| Crystal | Case | Functional | Remark | Result |
|---|---|---|---|---|
| hydroxylated monoclinic HfO2(-111), with 2.3 terminal OH and 2.3 bridging OH per nm² | N atom (in C4H12N2Sn; bonded to 2 C and Sn) of the adsorbed product of the step O-H* + O-Sn(NMe2)3* → (O)2Sn(NMe2)2* + HNMe2 (earlier: Sn(NMe2)4 binds at O-H and loses NMe2 as HNMe2), coverage 0.76 per nm² | HSE06 ΔSCF on r²SCAN+rVV10 geometries | not checked against measurements; the product may have lower forms | shift in N 1s binding energy from that of N bonded to 2 C and Sn in tetrakis(dimethylamido)tin(IV) vapour 0.22 eV |
| bare, unpassivated (10-10) AlN | N atom (bonded to 2 C and Hf, and to Al of the surface; one of 2 alike) of adsorbed HfCp(NMe2)3 (with a ligand detached from its metal), coverage = 0.59/nm2 | r²SCAN ΔSCF on r²SCAN+rVV10 geometries | its lab check passed, but had no case like this; partly dissociated, with a bond stretched by over 18%; at best metastable, as a reacted form is lower | binding energy offset of the nitrogen 1s photoemission peak from the substrate's own peak 2.62 eV; initial-state contribution to the substrate-referenced nitrogen 1s binding-energy shift 2.12 eV; final-state (screening) contribution to the N 1s binding energy shift from the substrate line 0.50 eV |
| OH-terminated amorphous SiO2 (4.1 OH nm⁻²) | N atom (in C11H24N3Zr; bonded to H, 2 C and Zr; donating an H bond to O) of reacted ZrCp(NMe2)3 (turned into C11H24N3Zr (with H from the slab, on O)), coverage = 0.69/nm2 | PBEsol ΔSCF on r²SCAN+rVV10 geometries | not checked against measurements; one small patch, and a learned potential made the glass; the surface is metastable, as it has a lower form; other products may be lower | ΔBE N 1s vs. isolated ZrCp(NMe2)3 molecule (N bonded to 2 C and Zr, 3-atom average) 1.83 eV |